Computed values

gas-phase oxidative addition TaHCp2 + Cl2 → TaHCp2Cl2 by ωB97X-D3(BJ) → q(Ta) (Hirshfeld, reactant 1) 0.24 e, Cl–Cl distance of the second reactant's reacting bond 1.98 Å, Mayer bond order (MBO) of the second reactant's reacting Cl–Cl bond 1.10, net atomic charge of the reacting Cl in reactant 2 by Hirshfeld partitioning 0 e
gas-phase ligand exchange TiH(CH3)Cp2 + SiH4 → TiH2Cp2 + SiH3CH3 by r2SCAN-D4//ωB97X-D3(BJ) (remark: not checked against measurements) → heat of reaction ΔH at 298 K -22.5 kJ mol⁻¹
otherwise H-covered Ge(110), band of the symmetric P-H stretch of PH2 bonded to Ge (one mode per cell) at the reacting site after the step PH3(g) → PH2* + H* (at two bonded surface atoms (bare Ge and bare Ge)), 1.4 nm² cell by DFT-PBEsol (remark: not checked against measurements; another conformer than in r2SCAN+rVV10; the product may have lower forms) → surface-normal component of the infrared intensity per cell 0.4 km/mol
alpha-TeO₂, iridium dopant on a tellurium site, in the growth that favours it most, with chemical potentials relative to the elements of -0.66 eV for Ir and -0.97 eV for Te by r2SCAN with HSE06 band edges (remark: the defect may not keep this charge in a larger cell; not checked against measurements) → charge-state +3 formation energy (EF at the VB maximum) 0.79 eV